Computed values

[r²SCAN] tetragonal ordered Sr0.5Ca0.5IrSi in P4mm, neutral Ir_Si (site 2 of 2), supercell of 24 atoms: DOS near EF (about ±0.4 eV) = 0.478 states/eV per atom
[HSE06] monoclinic In3YMg2 in C2/m, Zn_In (next to 4 In, 4 Mg and 4 Y), 1 in every 18 substituted: DOS near EF (about ±0.4 eV) = 0.340 states/eV per atom
[r2SCAN+SOC] hexagonal Ga3PtZr2 in P6_3/mmc, neutral B_i, supercell of 36 atoms: DOS near EF (about ±0.4 eV) = 0.589 states/eV per atom
[optPBE-vdW] TiCuSn4 in P4/mcc: DOS near EF (about ±0.4 eV) = 0.635 states/eV per atom
[HSEsol] trigonal Si11C in P3m1: DOS near EF (about ±0.4 eV) = 0.032 states/eV per atom
[r2SCAN+D3(BJ)] nine-layer rhombohedral barium ruthenate, Al_Ru (site 1 of 2), 1 in every 6 substituted: DOS near EF (about ±0.4 eV) = 0.562 states/eV per atom
[r2SCAN+rVV10] trigonal AlNiSc in P31m, neutral V_Ni (9-fold site), supercell of 27 atoms: DOS near EF (about ±0.4 eV) = 0.664 states/eV per atom
[r²SCAN] triclinic Ge15C in P1, neutral V_Ge (site 3 of 15), supercell of 32 atoms: DOS near EF (about ±0.4 eV) = 0.169 states/eV per atom